Calculated properties

orthorhombic NbW6Mo (Cmmm), hafnium at the tungsten position (site 2 of 3), 1 of 24 replaced by GGA-PBEsol -> energy of substitution 0.02 eV
tetragonal ordered HgSn0.5Si0.5As2 (I-4), lithium at the mercury position (site 2 of 2), 1 of 8 replaced by GGA-PBEsol -> energy of substitution -0.63 eV
monoclinic Pb7S5Se2 (C2/m), bismuth at the lead position (site 1 of 4), 1 of 21 replaced by MACE-MPA-0 (machine-learned potential) -> energy of substitution 0.55 eV
Cs2PdSeTe (Cm), Bi substituting for Te, 1 in 7 by r²SCAN -> energy of substitution 1.66 eV
cubic Pt3In8Ga (Pm-3m), nickel at the platinum position, 1 of 6 replaced by r2SCAN+rVV10 -> energy of substitution 1.26 eV
trigonal In6N4PAs (P3m1), oxygen at the nitrogen position (site 3 of 4), 1 of 12 replaced by GGA-PBEsol -> energy of substitution -2.22 eV
tetragonal Mg2YAu2 (I4/mmm), copper at the gold position, 1 of 10 replaced by SevenNet-l3i5 (machine-learned potential) -> energy of substitution 1.25 eV
tetragonal Sc3ZrSn2 (P-4m2), niobium at the zirconium position, 1 of 4 replaced by r²SCAN -> energy of substitution 0.48 eV
ScMnRh2 (P4/mmm), Pt substituting for Rh, 1 in 16 by SevenNet-0 (machine-learned potential) -> energy of substitution -0.29 eV
NiTa2O6 (P42/mnm), Zn substituting for Ta, 1 in 8 by GGA-PBEsol -> energy of substitution 7.52 eV
trigonal niobium monosulfide (P3m1), zirconium at the niobium position, 1 of 18 replaced by r²SCAN -> energy of substitution -1.40 eV
triclinic K2N2F (P-1), silicon at the nitrogen position, 1 of 14 replaced by PET-MAD-S 1.6 (machine-learned potential) -> energy of substitution 1.21 eV